DFT results

With GGA-PBE, we obtain for tetragonal ordered BaZr0.5Ti0.5O3 (P4/mmm, No. 123) (+3% biaxial strain in the (100) plane, other dimensions held) an effective mass of electrons of 0.67 m₀.
Calculations on orthorhombic ordered PbZr0.5Ti0.5O3 (Pmm2, No. 25) (+0.5% biaxial strain in the (100) plane) with DFT-LDA yield an average volume per atom of 13 Å³/atom.